Computed values

1. In₂TeSSe (space group Cc, #9): LAK (remark: doubtful: it includes the strain energy of another functional's geometry) formation energy -0.65 eV atom⁻¹
2. AgGa₃As₂Se₂ (space group P4̄m2, #115): GGA-PBEsol formation energy -0.34 eV atom⁻¹
3. Pb₄GeSe₃Te₂ (space group R3m, #160): GGA-PBEsol formation energy -0.38 eV atom⁻¹
4. Pb₂MgSSe₂ (space group Imm2, #44): HSE06 hybrid DFT formation energy -0.82 eV atom⁻¹
5. RbKMg2As2 (space group P4mm): r2SCAN meta-GGA formation energy -0.84 eV atom⁻¹
6. ordered Ba₀.₂₅Ca₀.₇₅O (space group Pm3̄m, #221): r2SCAN+D3(BJ)-ATM formation energy -2.97 eV atom⁻¹
7. AlGaPBi (space group Cc, #9): mBEEF (remark: doubtful: it includes the strain energy of another functional's geometry) formation energy -0.24 eV atom⁻¹
8. ScInSb₂Se₂Te₄ (space group Pm, #6): rVV10 formation energy -0.49 eV atom⁻¹
9. BaMg₂P₂ (space group I4/mmm, #139): PET-MAD-S 1.6 (machine-learned potential) formation energy -1.11 eV atom⁻¹
10. BaY (space group P6̄m2, #187): GAM formation energy 0.34 eV atom⁻¹
11. MgZnGeO4 (space group Cmc21): r2SCAN meta-GGA formation energy -2.04 eV atom⁻¹
12. RhIr₄Al₅ (space group P4/mmm, #123): r2SCAN meta-GGA formation energy -1.07 eV atom⁻¹
13. Hf₂TaS₂Se₄ (space group P3m1, #156): rVV10 formation energy -1.20 eV atom⁻¹
14. Y2SiMoO8 (space group I-4): DFT-LDA (remark: doubtful: it includes the strain energy of another functional's geometry) formation energy -3.31 eV atom⁻¹
15. Zr₆NiInGa (space group P6̄, #174): OFR2 formation energy -0.38 eV atom⁻¹
16. LiHfPtAl (space group F-43m): r2SCAN meta-GGA formation energy -0.97 eV atom⁻¹
17. ordered Sn₀.₅Si₀.₅O₂ (space group P222₁, #17): r2SCAN meta-GGA formation energy -2.21 eV atom⁻¹
18. Ti₃O (space group R3̄c, #167): r2SCAN meta-GGA formation energy -1.53 eV atom⁻¹
19. Bi₄Te₃O₄ (space group Amm2, #38): optB86b-vdW (remark: doubtful: it includes the strain energy of another functional's geometry) formation energy -0.86 eV atom⁻¹
20. Hf₂CoZnGe₂ (space group P3m1, #156): r2SCAN meta-GGA formation energy -0.45 eV atom⁻¹
21. In2AlBSb4 (space group Amm2): r2SCAN+D4 (remark: doubtful: it includes the strain energy of another functional's geometry) formation energy 0.08 eV atom⁻¹
22. KCl₂ (space group C2/m, #12): PET-OMAD-S (machine-learned potential) formation energy -1.38 eV atom⁻¹
23. Mg₂LaZn₂ (space group I4/mmm, #139): r2SCAN+SOC formation energy -0.26 eV atom⁻¹
24. Al2O3 (space group P63/mmc): GGA-PBEsol formation energy -3.05 eV atom⁻¹ [measured: Al2O3 (rhombohedral, R-3c): formation enthalpy = -1675.7 kJ/mol (298 K)]
25. Sr₃OSe₂ (space group P3̄m1, #164): DFT-LDA formation energy -2.31 eV atom⁻¹
26. silver gallium selenide (space group P4̄m2, #115): GGA-PBEsol formation energy -0.38 eV atom⁻¹ [measured: AgGaSe2 (I-42d): formation enthalpy = -239.4 kJ/mol (298 K, EMF)]
27. Zr₂CO (space group R3m, #160): DFT-LDA formation energy -2.00 eV atom⁻¹
28. Ag₂CdGeSe₂Te₂ (space group C2, #5): SevenNet-0 (machine-learned potential) formation energy -0.26 eV atom⁻¹
29. Ti2TaN3 (space group I4/mmm): GGA-PBEsol formation energy -1.68 eV atom⁻¹
30. LiBaAlBi₂ (space group I4̄m2, #119): PBEsol+D3(BJ) (remark: doubtful: it includes the strain energy of another functional's geometry) formation energy -0.56 eV atom⁻¹
31. La2RhGe (space group Amm2): r2SCAN meta-GGA formation energy -0.86 eV atom⁻¹
32. SrMgInAl₂ (space group Imm2, #44): GGA-PBEsol formation energy -0.25 eV atom⁻¹